Computed values

- IrPdB (Fdd2), (210) surface, ending in Ir2B2 over Pd: r²SCAN work function Φ 5.15 eV
- SmCu2Ge2(001) surface (No. 139), top layer Sm, then Ge: r²SCAN work function Φ 2.30 eV
- Mn2CoGa(101) surface (No. 44), top layer half a layer of Mn, then Co: r²SCAN work function Φ 3.71 eV
- Ti2Ag(101) surface (No. 139), top layer half a layer of Ag, then Ti: r²SCAN work function Φ 3.85 eV
- HfNi2Pt(001) surface (No. 123), top layer HfPt, then 2 Ni: r²SCAN work function Φ 4.44 eV
- TaW7(001) surface (No. 123), top layer TaW, then 2 W: r²SCAN work function Φ 3.99 eV
- HoZn2(011) surface (No. 74), top layer HoZn, then Zn: r²SCAN work function Φ 3.43 eV
- Fe2B (Fddd), (001) surface, ending in Fe over 2 B: r²SCAN work function Φ 3.85 eV; vs measured: Fe2B (I4/mcm): work function 3.3 eV